Computed values

| Crystal | Symmetry | Case | Theory | Remark | Result |
|---|---|---|---|---|---|
| Si3N4/GaN system (polar GaN orientations) | - | N atom (bonded to 3 Ga at 1.81 to 1.89 Å; 2.7 Å from the defect's centre; 1.2 Å into the GaN from the interface at the N face (000-1) of GaN) at an N vacancy (charge +3; 3.3 Å into the GaN from the interface at the N face (000-1) of GaN) in a stack | PBEsol ΔSCF on HSE06 geometries | atoms' shifts narrowly missed their lab check; one small model of the interface; a final state kept from drawing electrons into an empty level | core-level N 1s binding-energy shift (relative to the same atom without the defect) 1.49 eV; initial-state part of the N 1s shift (relative to the same atom without the defect) 1.70 eV; final-state (screening) part of the N 1s shift (relative to the same atom without the defect) -0.21 eV |
| OH adsorbed on Si(111)-(1×1)-F with monolayer F termination of the top Si atoms | - | coverage 0.87 per nm², intact | HSE06-D3//r2SCAN+rVV10 | not checked against measurements; an idealized termination; a bond of the surface opens | adsorption energy (negative if bound) -2.39 eV |
| C replacing O near the interface of an amorphous Al2O3 layer on amorphous InGaZnO4 | - | 2.8 Å into the amorphous InGaZnO4 from interface 1 | DFT-r2SCAN | one site in one model; one charge is only metastable; the glass itself may hold the carrier; includes a wider rearrangement of the stack; an unsure charge correction; the same calculation in HSE06 missed its lab check | transition level above valence band of amorphous InGaZnO4 (+6/+4) 1.93 eV |
| tetragonal tantalum nitride (Ta4N3) | I4/mmm, #139 | interstitial Li diffusion, vacancy-ordered rock-salt structure | optB86b-vdW on r2SCAN geometries | not checked against measurements | migration barrier (within the (001) plane) 1.68 eV; migration barrier (in all three dimensions) 2.53 eV; solution energy at the highest saddle (against bulk Li) 5.38 eV |